DFT results

Compound, Symmetry, Functional, Remark, Energy difference ΔE with respect to the octahedral 1T phase [meV atom⁻¹]
hafnium(IV) selenide, "P63/mmc, No. 194", PET-MAD-S 1.6 (machine-learned potential), doubtful: it includes the strain energy of another functional's geometry, 204.1
stannic sulfide, "I-42d, No. 122", PBE+D3(BJ), -, 118.7
zirconium(IV) telluride, "P63/mmc, No. 194", r²SCAN+rVV10, doubtful: it includes the strain energy of another functional's geometry, 108.8
hafnium(IV) sulfide, "Pa-3, No. 205", PBE+D3(BJ), -, 242.7
stannic selenide, "P63/mmc, No. 194", r²SCAN+rVV10, doubtful: it includes the strain energy of another functional's geometry, 276.5